First-principles data

| formula | case | method | remark | thermodynamic threshold energy at 0 K [eV] |
|---|---|---|---|---|
| gas-phase electron-impact dissociative ionization HfCl₃(NC₄H₈) + e⁻ → NC₄H₈⁺ (rearranged) + HfCl₃ + 2e⁻ | ligand: pyrrolidino | PBE0-D3(BJ)//ωB97X-D3(BJ) | not checked against measurements | 9.37 |
| ion-pair production in the gas phase (e + GeFBr₂ → GeFBr⁺ + Br⁻ + e) | - | ωB97M-V//ωB97X-D3(BJ) | not checked against measurements | 8.32 |
| gas-phase ion-pair formation e⁻ + GaMe(Me-amd) → GaMe⁺ + Me-amd⁻ + e⁻ | Me-amd: N,N'-dimethylacetamidinato | B2GP-PLYP-D3(BJ)//ωB97X-D3(BJ) | not checked against measurements | 8.44 |
| gas-phase dissociative electron attachment e⁻ + Zr(NH2)2(NMe2) → Zr(NH2)2⁻ + NMe2 | - | r²SCAN-D4//ωB97X-D3(BJ) | not checked against measurements | 3.48 |
| dissociative ionization of gaseous ZrCl₃(O₂CH) into ZrCl₂(O₂CH) + Cl⁺ + 2 e⁻ by electron impact | - | ωB97M-V//ωB97X-D3(BJ) | not checked against measurements | 17.64 |
| the gas-phase dissociative ionization e⁻ + GeH2(NH2)2 → GeH(NH2)2⁺ + H + 2 e⁻ | - | PBE0-D3(BJ)//ωB97X-D3(BJ) | not checked against measurements | 9.59 |
| gas-phase DEA pathway of CH₂SiH₃ with SiH₃⁻ as the ionic fragment and CH₂ as the neutral fragment | parent molecule: silylmethyl radical | ωB97M-V//ωB97X-D3(BJ) | not checked against measurements | 2.77 |
| gas-phase electron-impact dissociative ionization e + CFBr → CBr⁺ + F + 2e | - | r²SCAN-D4//ωB97X-D3(BJ) | - | 13.93 |
| the gas-phase dissociative electron attachment e⁻ + Pt(O2CH) → Pt⁻ + O2CH | - | PBE0-D3(BJ)//ωB97X-D3(BJ) | not checked against measurements | 1.02 |
| gas-phase ion-pair formation e⁻ + W(CO)4(SMe2) → W(CO)3(SMe2)⁻ + CO⁺ + e⁻ | - | PBE0-D3(BJ)//ωB97X-D3(BJ) | not checked against measurements | 14.74 |
| CoO + Cl⁻ channel of DEA to gaseous CoOCl | - | r²SCAN-D4//ωB97X-D3(BJ) | not checked against measurements | 0.67 |
| gas-phase dissociative ionization e⁻ + AsH2(NEt2) → AsH2⁺ + NEt2 + 2 e⁻ | - | B2GP-PLYP-D3(BJ)//ωB97X-D3(BJ) | not checked against measurements | 11.57 |